(001) Nb2NiP surface (P2_1/m), Nb-terminated, with P beneath by r2SCAN → work function 3.05 eV
(010) Ga2PdY surface (Cmcm), Y-terminated, with 2 Ga beneath by r2SCAN → work function 3.38 eV
Nb2FeB2 (P4/mbm), (110) surface, ending in Nb over 2 Fe by r2SCAN → work function 4.22 eV
(100) Al12FeMn surface (Amm2), terminated by 2 Al, with Al and FeAl2 beneath by r2SCAN → work function 4.62 eV
(110) inverse Heusler Fe2GaNi surface, Fe2GaNi-terminated, with Fe2GaNi beneath by r2SCAN → work function 4.82 eV
(130) Co3Ga2Ge surface (Cmmm), terminated by a half layer of Ga2Ge, with 3 Co beneath by r2SCAN → work function 4.44 eV
(100) B3CaW surface (P2_1/m), terminated by a half layer of B, with Ca beneath by r2SCAN → work function 2.96 eV
(100) F5SVZn surface (P-1), terminated by a half layer of F, with F and F beneath by r2SCAN → work function 6.57 eV
(100) Cu2S2Se2SnZn surface (Fmm2), Cu2S2-terminated, with ZnSnSe2 beneath by r2SCAN → work function 5.61 eV
(011) Ge3Rh2RuSc3 surface (Amm2), terminated by a half layer of Ge, with Rh beneath by r2SCAN → work function 4.44 eV
CaRh2B2 (Fddd), (010) surface, ending in B over CaRh2 by r2SCAN → work function 4.25 eV
(100) A15 AlMo3 surface, terminated by a half layer of Mo, with Mo2Al beneath by r2SCAN → work function 4.28 eV
(0001) Bi2Se surface (P-3m1), Se-terminated, with Bi beneath by r²SCAN+rVV10 → work function 5.00 eV
(011) Ca2CuGaRh surface (Imm2), Ca-terminated, with Cu beneath by r2SCAN → work function 2.88 eV
(10-12) Sn3Ti5 surface (P6_3/mcm), Sn-terminated, with Ti beneath by r2SCAN → work function 4.28 eV
(100) CoNi5 surface (P4/mmm), terminated by a half layer of CoNi2, with 3 Ni beneath by r2SCAN → work function 4.47 eV
(11-26) NiS6Ti3 surface (R-3), terminated by 3 S, with NiTi3 beneath by r2SCAN → work function 5.17 eV
(111) Be5Pd surface (F-43m), terminated by 3 Be, with Pd beneath by r2SCAN → work function 4.91 eV
Cr2AlB2 (Cmmm), (010) surface, ending in Cr over B by r2SCAN → work function 4.04 eV
Ba2MnIr3O12 (R-3m), (10-11) surface, ending in O over 0.5 O (out of 2 O) and Ba by r2SCAN → work function 4.10 eV
(11-20) Cu9La2Mn3P7 surface (P-6), terminated by Mn (out of MnCu), with P beneath by r2SCAN → work function 3.62 eV
TbIrGe2 (Immm), (103) surface, ending in TbGe2 over 2 Ge by r2SCAN → work function 4.01 eV
(100) AlCo4Ga3 surface (P4/mmm), terminated by a half layer of Co, with Ga3Al beneath by r2SCAN → work function 4.36 eV
(101) Rh2ScSi2 surface (I4/mmm), Rh-terminated, with Si beneath by r2SCAN → work function 4.76 eV
(001) B3NiW3 surface (Cmcm), Ni-terminated, with WB beneath by r2SCAN → work function 4.75 eV
ScFeB4 (Pbam), (100) surface, ending in B (out of ScFeB) over B, ScFe (out of ScFeB) and B by r2SCAN → work function 4.72 eV
(013) BiGe4Te5 surface (Immm), terminated by a half layer of Te, with Ge beneath by r²SCAN+rVV10 → work function 4.36 eV
(110) NScZr3 surface (Pm-3m), terminated by 2 Zr, with ScZrN beneath by r2SCAN → work function 3.25 eV
Gd5Fe2B6 (R-3m), (01-12) surface, ending in half a plane of Fe over Gd by r2SCAN → work function 2.76 eV
(001) Ba2Mn3O2Sb2 surface (I4/mmm), terminated by a half layer of Ba, with Sb beneath by r2SCAN → work function 1.34 eV
C14 SrMg2 (P63/mmc), (10-11) surface, ending in half a plane of Mg over Mg and Sr by r2SCAN → work function 2.71 eV
(110) B3Fe5 surface (I4/mcm), terminated by 2 Fe, with Fe2B2 beneath by r2SCAN → work function 4.29 eV